Compound  System  Functional  Remark  Packing density with the lowest energy per molecule (out of 2.25 and 4.51) [molecules/nm²]
bare monoclinic ZrO2(-111) substrate  ordered monolayer of the thiol C12H10S (R-SH → RS* + H*, R = biphenyl-4-yl, H* on a surface anion)  optB88-vdW on rev-vdW-DF2 geometries  this kind of calculation missed its lab check; at one density or more, protons moved, so the layer isn't quite the equation's product  2.25